First-principles data

| Formula | Symmetry | System | Theory | Remark | Result |
|---|---|---|---|---|---|
| In-Ga-Zn oxide (amorphous, 1:3:2 metal atomic ratio) | - | Ga atom (bonded to 4 O at 1.82 to 1.86 Å), defect-free, quenched sample 6 | LAK on r²SCAN geometries | such values missed their lab check; a learned potential made the glass | quadrupole coupling C_Q of ⁷¹Ga 22.8 MHz |
| Al(CH3)2 adsorbed on Al/Ni-terminated NiAl(110) precovered with 2.4 dmap per nm² | - | 1.64 nm² cell, dmap: 1-dimethylamino-2-propoxide | rev-vdW-DF2 | this method missed its lab check on clean surfaces; the layer rearranges into a higher form than its reference, and a lower one may exist; the layer has a lower arrangement that the search missed | formation energy (against Al(s), CH4(g) and H2(g)) 0.39 eV |
| C-on-O substitutional defect near the amorphous Al2O3/amorphous InGaZnO4 heterointerface | - | 6.9 Å into the amorphous InGaZnO4 from interface 1 | DFT-HSE06 | one site in one model; one charge is only metastable; includes a wider rearrangement of the stack; an unsure charge correction; this method missed its lab check | transition level above valence band of amorphous InGaZnO4 (+6/+5) 4.66 eV |
| the gas-phase dissociative ionization e⁻ + CoCp(C2Me2) → CoCp + MeC≡CMe⁺ + 2 e⁻ | - | C2Me2: 2-butyne | PBE0-D3(BJ)//ωB97X-D3(BJ) | not checked against measurements; a ground state's spin is unsure | thermochemical threshold energy at 0 K 11.21 eV |
| 2H-WSe2 | - | W-site vacancy, net spin 2 μB at charge -2 and 1 μB at charge -3 | HISS | the spin is unsure; an unsure charge correction; such values missed their lab check | relaxation energy (charge -2, from the geometry of charge -3) 0.03 eV; Huang Rhys factor (charge -2, from the geometry of charge -3) 2.9; effective phonon energy (charge -2, along the -2/-3 configuration coordinate) 12 meV; relaxation energy (charge -3, from the geometry of charge -2) 0.07 eV; Huang Rhys factor (charge -3, from the geometry of charge -2) 6.0; effective phonon energy (charge -3, along the -2/-3 configuration coordinate) 11 meV |
| slab model of the antipolar orthorhombic Pbca HfO2 (210) surface (free-standing, 8 cation layers) | - | indexed on a 10.0 × 5.2 × 5.0 Å cell, with 3 H2O taken up on each face per 73 Å² cell | r²SCAN+rVV10 | not checked against measurements | effective coordination number in cation layer 1 (counted from the surface, mean of both faces) 6.0; effective coordination number in cation layer 2 (counted from the surface, mean of both faces) 6.8; effective coordination number in cation layer 3 (counted from the surface, mean of both faces) 6.8; effective coordination number in cation layer 4 (counted from the surface, mean of both faces) 6.9 |
| cubic OsAl | Pm-3m | Au diffusion via vacancies, on Al's site, paired with a vacancy of Al | PBEsol on r²SCAN geometries | not checked against measurements; a lower, disordered structure isn't counted; an upper bound; activation energies built on it missed their lab check | migration barrier (in all three dimensions) 4.33 eV; top of the highest hop in which the guest moves (above the lowest guest-vacancy pair) 1.12 eV |
| cubic In2O3 | - | O self-interstitial, charge -2, C3 symmetry | RPBE at r²SCAN's lattice | - | mean distance from O to 4 In neighbours (for the defect's O, 80-site cell, one k-point) 2.163 Å |
| reaction HI* → H* + I* on Ru(0001) precovered with 1.3 dmbd per nm² | - | 1.59 nm² cell, dmbd: 2,3-dimethylbutadiene | r²SCAN+rVV10//rev-vdW-DF2 | the same calculation in rev-vdW-DF2 missed its lab check on clean surfaces' barriers; any barrier to entering the layer is left out | energy of the transition state relative to the gas-phase reactant -0.67 eV |
| NH2/H-terminated Si(100)-(2×1) (one of each per dimer, all NH2 on the same side of the dimer row) | - | reaction N-H* + Sn(NMe2)4 → N-Sn(NMe2)3* + HNMe2 (first ligand exchange), 1.18 nm² cell | HSE06-D3(BJ)//r²SCAN+rVV10 with a ωB97M-V cluster correction | not checked against measurements | adsorption energy before reaction (negative if bound) -0.92 eV; reaction energy (from the separated reactants to the separated products) -0.67 eV; reaction energy (from the separated reactants to the adsorbed products, before desorption) -0.85 eV; desorption energy of the gaseous product 0.18 eV |
| cod adsorbed on Rh(100) | - | cod: 1,5-cyclooctadiene | RPBE//rev-vdW-DF2 | the same calculation in rev-vdW-DF2 missed its lab check | adsorption energy (negative if bound) -0.30 eV; formation energy (against CH4(g) and H2(g)) 8.99 eV |
| the reactant complex of the gas-phase ligand exchange MoBr4 + SiH(CH3)3 → MoHBr3 + SiBr(CH3)3 | - | triplet | ωB97X-D3(BJ) | - | Mo-Br distance (bond that the reaction breaks) 2.39 Å; Mo-Br Mayer bond order (bond that the reaction breaks) 1.11; Si-H distance (bond that the reaction breaks) 1.51 Å; Si-H Mayer bond order (bond that the reaction breaks) 0.59; Mo-H distance (bond that the reaction forms) 1.88 Å; Mo-H Mayer bond order (bond that the reaction forms) 0.27 |
| Al0.25Ga0.75N/Si3N4 heterostructure formed on the polar surfaces of Al0.25Ga0.75N | - | N atom (bonded to 1 H at 1.01 Å, 1 Al at 1.91 Å and 2 Ga at 1.96 to 1.97 Å; bonded to the added H; 6.1 Å into the Al0.25Ga0.75N from the interface at the N face (000-1) of Al0.25Ga0.75N) at interstitial H (charge +1; 5.1 Å into the Al0.25Ga0.75N from the interface at the N face (000-1) of Al0.25Ga0.75N) in a stack | r²SCAN ΔSCF on HSE06 geometries | atoms' shifts narrowly missed their lab check; one small model of the interface | core-level N 1s binding-energy shift (relative to the same atom without the defect) 1.39 eV |
| Ir6 cluster adsorbed on the clean (-111) surface of monoclinic ZrO2 | - | lowest form found, unreacted with the surface | DFT-PBEsol | the same calculation in r2SCAN+rVV10 missed its lab check | energy per atom relative to the bulk metal 2.47 eV; binding energy per atom against free atoms (positive if bound) 5.90 eV |
| a-SiO2 surface at a coverage of 4.1 OH/nm² | - | band of the antisymmetric Si-O stretch of OH bonded to Si (mixed with the bend of OH bonded to Si; Si-O stretch of OH bonded to Si; one mode per cell), 1.5 nm² cell | DFT-PBEsol | such values missed their lab check in r2SCAN+rVV10; one small patch, and a learned potential made the glass | harmonic wavenumber 1049 cm-1 |
| (100) facet of HfF4 | - | ligand transfer F* + AlCl(CH3)2 → CH3* + AlFCl(CH3), which hands CH3 to a top Hf atom (originally bonded to 6 F; already with 2 CH3 in place of as many F), 1.52 nm² cell | HSE06-D3(BJ)//r²SCAN+rVV10 | r2SCAN+rVV10 missed its lab check on barriers; a lower path may exist; the barrier may be largely the molecule's release from another site | activation barrier (from the adsorbed state) 2.17 eV; transition-state energy (relative to the separated reactants) 0.66 eV |
| amorphous Ga-Zn-O with Ga:Zn = 1:5 | - | Zn atom (bonded to 4 O; 3.60 Å from the defect) at an O vacancy (charge 0; the missing O was bonded to 2 Ga and 1 Zn; nearest metals Ga at 1.3 Å, Ga at 1.5 Å, Zn at 2.6 Å, Zn at 3.1 Å and Zn at 3.1 Å) | DFT-r2SCAN | such values missed their lab check; a learned potential made the glass | quadrupole coupling C_Q of ⁶⁷Zn 21.5 MHz; field-gradient asymmetry η 0.55 |
| oxygen vacancy with incorporated fluorine near the interface of amorphous HfO2 on amorphous SiO2, model 2 | - | 1.0 Å into the amorphous HfO2 from interface 1 | DFT-r2SCAN | one site in one model; shallow levels aren't counted | stable charge across the gap of amorphous HfO2 1 e |
| HCl attack on Ge(GeH3)3–OH (molecular model of germanium) in water with cleavage of the Ge–O bond | - | 3 further explicit waters, etchant at 1 mol/L, its parts already together, direct path with no adduct | ωB97M-V/SMD//B3LYP-D4 | this method missed its lab check; the change with temperature is unreliable; a deeper minimum may come first, from which it would be higher | Gibbs energy barrier at 80 °C (largest rise from the reactants or any minimum reached first) 34.3 kJ/mol; log10 of the Eyring rate per bond in s⁻¹ (80 °C, 1 mol/L of preassociated etchant) 7.8 |
| zinc-blende GaAs | - | Pd incorporated on the Ga sublattice, net spin 2 μB at charge -1 and 1 μB at charge -2 | HISS | the spin is unsure | mass-weighted displacement ΔQ between the charge states (-1/-2) 2.91 amu^½ Å; largest displacement of an atom between the charge states (-1/-2) 0.11 Å |
| amorphous In-Ga-Zn oxide (In:Ga:Zn = 2:1:2) | - | O atom (bonded to 3 In and 1 Zn at 1.96 to 2.19 Å), defect-free, quenched sample 6 | LAK on r²SCAN geometries | such values missed their lab check; a learned potential made the glass | quadrupole coupling C_Q of ¹⁷O 1.88 MHz |
| β-Si3N4 | - | vacancy–C complex (V_{N}–C_{Si}), on the N site with 3 Si neighbours at a mean 1.73 Å, net spin 1 μB at charge 0 and 0 μB at charge -1, in a metastable form at charge -1 | HISS | such values missed their lab check | vertical emission energy if radiative (electron capture at charge 0) 0.62 eV; vertical photoionization energy (electron release from charge -1) 3.40 eV; vertical emission energy if radiative (hole capture at charge -1) 3.23 eV; vertical photoionization energy (hole release from charge 0) 6.00 eV |
| elementary step CNH2* → NH2* + C* on an Mo/Si-terminated tetragonal MoSi2(110) slab | - | - | optB88-vdW//rev-vdW-DF2 | the same calculation in rev-vdW-DF2 missed its lab check | activation barrier from the adsorbed reactant 1.21 eV |
| rock-salt MgO | - | O-site vacancy, net spin 1 μB at charge +1 and 0 μB at charge 0 | DFT-r2SCAN | - | mass-weighted displacement ΔQ between the charge states (+1/0) 1.28 amu^½ Å; largest displacement of an atom between the charge states (+1/0) 0.09 Å |